DFT results

rSCAN gives the (110) facet of β-SiC (d_slab = 4.6 Å, hydrogen termination) an electron affinity χ of 2.39 eV. LDA predicts that MgSn2GeO4 (Pm, #6) has an average volume per atom of 15.7 Å³ per atom. PBE predicts that the V_Mg⁰ defect in MgZnF4 (Cmmm, #65) (24-atom supercell at -2% (001) epitaxial strain, {001} in tetragonal indexing) has an average nearest-neighbor outward relaxation at the defect site of 0.132 angstrom and a maximum atomic displacement in the host lattice of 0.162 angstrom. mBJ predicts that shandite Co3Sn2S2 has a calculated gap between the highest occupied and lowest unoccupied levels of 0.000 eV.